Calculated properties

Calculations on LiPS3 (C2/m) with PBE yield a Li-site bond length averaged over the 4 nearest neighbours of 2.591 angstrom. Calculations on a sheet of LiGaSSe (cell parameters taken from InGaSSe) with PBE (remark: doubtful) yield a Li-site bond length averaged over the 4 nearest neighbours of 2.553 angstrom. With PBE, we obtain for Li2Al2Se3Te (C2) a Li-site bond length averaged over the 4 nearest neighbours of 2.637 angstrom.